DFT results

CsPb₂Cl₅ (Immm), neutral V_{Cs} defect, vs. pure elements, 32 atoms/cell by PET-OMat-S (machine-learned potential) → defect formation energy 3.93 eV
TlGaO₂ (Ima2), neutral V_{Tl} defect, vs. pure elements, 32 atoms/cell by DFT-PBEsol → defect formation energy 1.54 eV
4Hb-tantalum disulfide, Mg_{Ta} defect (site 1 of 2), substituted fraction x = 1/12 by r²SCAN+D3(BJ) → lattice constant a 3.369 Å, lattice constant c 23.69 Å, mean distance from the doped site to its 6 nearest neighbours 2.498 Å, change in volume per atom 1.363 %
B2 TiCo, Ag_{Ti} defect, substituted fraction x = 1/16 by DFT-r2SCAN → density of states within about 0.4 eV of the Fermi level 0.534 states/eV per atom, spin polarisation near the Fermi level 65.31 %, net spin moment of the cell 12.52 μB, largest spin moment on one atom 1.394 μB
VIrCoAl (F4̄3m), (110) surface, 4.2 Å thick film by DFT-PBEsol → density of states within about 0.2 eV of the Fermi level 1.091 states/eV per atom, largest spin moment on one atom 0.000 μB
RbPtO₆I (P312), neutral V_{O} defect, 27-atom supercell by r²SCAN+D3(BJ) → theoretical gap between filled and empty levels 1.046 eV
CsLiCdO₂ (C2/m), neutral Hᵢ defect, 30-atom supercell by mTASK → largest spin moment on one atom 0.082 μB
Co₃AuSn₂ (P3̄m1) by DFT-HSE06 → net moment 0.71 μB/atom
Sc₃GaO₆ (Cmc2₁), neutral V_{Ga} defect, 40-atom supercell by DFT-HSE06 → theoretical widest gap near the Fermi level 3.336 eV, theoretical gap between filled and empty levels 1.913 eV, net spin moment of the cell 3 μB, largest spin moment on one atom 0.799 μB
BaRuSbO₆ (P312) by DFT-r2SCAN → lattice constant a 5.277 Å, lattice constant c 5.776 Å
HfTi2O (Cmmm), (100) surface, 4.6 Å film by DFT-HSE06 → theoretical band gap 0.00 eV
NiCuTe (P4/nmm), (001) surface, 11.5 Å thick film by DFT-r2SCAN → work function 4.27 eV
Ni4Au2Si7, (001) film, about 8 Å thick, with Pt for the outermost Ni by DFT-r2SCAN → density of states within about 0.2 eV of the Fermi level 0.362 states/eV per atom
TaVO₅ (Pnma), Mo_{V} defect, substituted fraction x = 1/4 by DFT-r2SCAN → lattice constant a 12.01 Å, lattice constant b 5.582 Å, lattice constant c 7.028 Å, mean distance from the doped site to its 4 nearest neighbours 1.763 Å, change in volume per atom 1.789 %
Ti3TaC2 (P63/mmc), P substituting for C, 1 in 16 by vdW-DF3-opt1 → density of states within about 0.4 eV of the Fermi level 0.617 states/eV per atom
CaMg₂Cu₄ (I4/mcm), (101) surface, 11.1 Å thick film by DFT-PBEsol → work function 3.72 eV
ScFeSi (I4/mmm), (100) surface, 3.8 Å thick film by HISS (remark: doubtful: it includes the strain energy of another functional's geometry) → surface energy 1.47 J/m2
Ir₃Co (P6̄m2) by optB88-vdW → theoretical band gap 0.00 eV
HfTiSb (P4/nmm), neutral Hf_{Sb} defect, vs. pure elements, 24 atoms/cell by DFT-HSE06 (remark: doubtful: it includes the strain energy of another functional's geometry) → defect formation energy 4.25 eV
MgYZn (P6̄2m), (101̄0) surface, 19.3 Å thick film by vdW-DF3-opt2 (remark: doubtful: it includes the strain energy of another functional's geometry) → surface energy 1.33 J/m2
Hf₃Au₂CuAl₃ (P6̄2m) by PET-MAD-S 1.6 (machine-learned potential) → bulk modulus 143 GPa
BaIrP (P2₁3), Sb_{P} defect, substituted fraction x = 1/16 by DFT-PBEsol → substitution energy 1.16 eV
Rb2PtC4N4 (C2/c), B substituting for C (site 2 of 2), 1 in 16 by WC → net spin moment of the cell 0.998 μB, largest spin moment on one atom 0.612 μB
Ta₂Nb₁₀Sn₃As (Pmmm), Ga_{Sn} defect (next to 12 Nb), substituted fraction x = 1/6 by DFT-r2SCAN → density of states within about 0.4 eV of the Fermi level 0.966 states/eV per atom
Au₂Ag (Pnma), (100) surface, 11.6 Å thick film by DFT-HSE06 (remark: doubtful: it includes the strain energy of another functional's geometry) → surface energy 1.01 J/m2
Ag₂SiS₃ (Cc), Pt_{Ag} defect (site 1 of 2), substituted fraction x = 1/12 by TASK → net spin moment of the cell 1 μB, largest spin moment on one atom 0.446 μB
ZrPtIn (F4̄3m) by DFT-r2SCAN → density of states within about 0.2 eV of the Fermi level 1.918 states/eV per atom, mean Fermi velocity 1.616 10⁵ m/s
Ag5Al3 (R3m), (11-20) surface, 5.8 Å film by HISS → theoretical band gap 0.00 eV
Zn₄SnGeO₈ (C2/m), neutral Sn_{Zn} defect (6-fold site), 28-atom supercell by TPSSh (remark: doubtful) → theoretical widest gap near the Fermi level 0.969 eV
GdMn2Si2 (I4/mmm), (100) surface, 3.9 Å film by DFT-HSE06 → density of states within about 0.2 eV of the Fermi level 0.452 states/eV per atom, spin polarisation near the Fermi level 33.15 %, largest spin moment on one atom 7.164 μB
Ba₄Bi₂S (C2/m) by DFT-HSE06 → volume 41.4 Å³/atom
AlBN2 (P3m1) by HSE06@PBE → theoretical band gap 5.54 eV